Crystal; Space group; System; Theory; Remark; Result; experimental value
SrI2; C2/m; -; r2SCAN; -; enthalpy of formation -1.94 eV per atom; SrI2 (Pbca): formation enthalpy -136.1 kcal/mol (298 K)
tetragonal Fe6GeSi; No. 123; -; r2SCAN; -; enthalpy of formation -0.05 eV per atom; -
cubic Li2CoS2; No. 216; -; r2SCAN; -; net spin moment 0.00 μ_B/atom; -
tetragonal BiNpTe; No. 139; -; r2SCAN+rVV10; -; "mass per unit volume 10.33 g/cm3; atomization energy per atom 4.33 eV per atom; electronic DOS g(E_F) 0.064 per eV per atom"; -
Sr3Zn2Ga4; P-62m; -; r2SCAN; -; V/N 25.2 A^3/atom; -
monoclinic Sr(SCN)2; No. 15; -; r2SCAN; -; computed band-gap energy 4.24 eV; -
tetragonal Li3Fe5S8; No. 82; -; r2SCAN+rVV10; the magnetic order is undecided; "maximum magnetic moment on an individual atom 3.43 Bohr magnetons; μ_0M 0.11 T; energy of the lowest non-ferromagnetic order relative to the ferromagnetic state -332 meV per magnetic atom"; -
orthorhombic Cr6ThO8; No. 65; -; HSE06; -; V/N 12.5 A^3/atom; -
cubic NaCu3O4; No. 223; -; r2SCAN; the magnetic order is undecided; net spin moment 0.00 μ_B/atom; -
tetragonal TiVO4; No. 109; -; PBE; -; V/N 10.4 A^3/atom; -
triclinic NH4Se3F; No. 2; -; r2SCAN+D4; -; "mass per unit volume 3.44 g/cm3; energy above the convex hull of competing phases 49 meV atom⁻¹"; -
monoclinic Li2AlBS4; No. 4; -; PBE; -; computed band-gap energy 3.55 eV; -
triclinic As8S14; No. 2; -; r2SCAN+D4; -; "mass per unit volume 2.93 g/cm3; energy above the convex hull of competing phases 113 meV atom⁻¹"; -
orthorhombic BOF; No. 29; orbitals: B F O; r2SCAN+D4; -; proportion of oxygen p states at the bottom of the conduction band of a free-standing single layer 0.0 %; -
tetragonal Ce2Ru2In; No. 127; spin-paired calculation; r2SCAN; -; enthalpy of formation -0.42 eV per atom; -
orthorhombic BaMn2O8; No. 70; -; r2SCAN+U; -; computed band-gap energy 2.10 eV; -
BaMnO2; Ima2; -; r2SCAN; -; "largest altermagnetic splitting between spin-up and spin-down bands 0.16 eV; average altermagnetic spin splitting 0.024 eV; E(lowest non-altermagnetic order) − E(lowest altermagnetic order) 34.7 meV per magnetic atom"; -
rhombohedral NaSrFeIrO6; No. 146; -; r2SCAN+U; -; computed band-gap energy 0.56 eV; -
cubic GdTaOs2; No. 225; -; r2SCAN; -; bulk elastic modulus 211 GPa; -
Yb2U3O2N3; I4/mmm; -; r2SCAN; -; computed band-gap energy 0.00 eV; -
triclinic ClF2; No. 2; -; HSE06; -; computed band-gap energy 3.39 eV; -
tetragonal SiAs2O4; No. 84; -; r2SCAN; -; enthalpy of formation -1.66 eV per atom; -
Mn2Au; P6/mmm; -; PBE; -; net spin moment 0.00 μ_B/atom; -
cubic Fe3Zn; No. 221; -; r2SCAN; -; net spin moment 1.95 μ_B/atom; -
orthorhombic VOBr2; No. 71; -; r2SCAN+rVV10; -; "mass per unit volume 4.54 g/cm3; energy above the convex hull of competing phases 29 meV atom⁻¹; atomization energy per atom 4.30 eV per atom"; -
orthorhombic Rb2AuBi; No. 63; -; DD-r2SCANH with spin-orbit coupling; -; lowest direct band-to-band transition energy minus band gap in DD-r2SCANH 0.15 eV; -
Cs2BiIO6; Fm-3m; -; an optimally tuned hybrid (PBE-based); -; "optimally tuned short-range exact-exchange fraction 23.1 %; Wannier spread Ω of the orbital used for tuning 0.99 Å²"; -
tetragonal NaZn2AlS4; No. 82; -; r2SCAN; -; computed band-gap energy 2.99 eV; -
tetragonal Sc5Hf5Ni9; No. 82; -; r2SCAN; -; "mass per unit volume 8.81 g/cm3; energy above the convex hull of competing phases 80 meV atom⁻¹; atomization energy per atom 5.32 eV per atom; electronic DOS g(E_F) 0.57 per eV per atom"; -
triclinic CON2S2; No. 2; -; r2SCAN+D4; -; V/N 16.7 A^3/atom; -
orthorhombic MnFeScO4; No. 74; -; r2SCAN; -; V/N 11.3 A^3/atom; -
orthorhombic Rb2PtAs2; No. 63; -; mBJ; -; computed minimum direct gap minus fundamental gap with the modified Becke–Johnson potential 0.07 eV; -